First-principles data

* aluminum arsenide (F-43m, cubic), Be-on-Al substitution at the As-core perfect 60° dislocation, Burgers vector 1/2⟨110⟩, line along ⟨110⟩, glide plane (111), core structure: glide set, with a 5/7 ring and a single period, one defect per 16.1 Å of line: r²SCAN distance from Be to its nearest atom (in the bulk, charge -1) 2.31 Å, Löwdin charge of Be (in the bulk, charge -1) 1.38 e